{"compound": "PbGeS2Se2", "system": "2D sheet", "method": "MS2", "work function Φ [eV]": 5.99}
{"compound": "HfSnSe4", "system": "sheet", "method": "DFT-LDA", "work function Φ [eV]": 5.99}